Simulation summary

HSE06 on r²SCAN geometries predicts that an In atom (bonded to 5 O and 1 H; to 6 O without the defect; 2.06 Å from the defect) at interstitial H (charge -1; as H on metal; nearest metals Ga at 1.6 Å, In at 2.1 Å, In at 2.7 Å, Zn at 3.3 Å and In at 3.4 Å) in amorphous-phase InGaZnO4 (remark: such values missed their lab check, which had only other elements; a learned potential made the glass; usually not the lowest form at this charge) has a quadrupole coupling constant C_Q of ¹¹⁵In of -167 MHz.